Simulation summary

Ca4Ge2LaLuN2 [P4/mmm] (1 + 1 superlattice) was studied in r2SCAN, where its formation enthalpy equals -1.08 eV per atom.
Within r2SCAN, AuCd2Co2RhTa2 [P-4m2] (1 + 1 superlattice) (remark: doubtful: it includes the strain energy of another functional's geometry) is found to have a formation enthalpy of 0.03 eV per atom.